DFT results

Task: estimate the DFT-r2SCAN result for Mg$_{11}$LaLi [C2/m].
Answer: ΔE$_f$ -0.07 eV atom⁻¹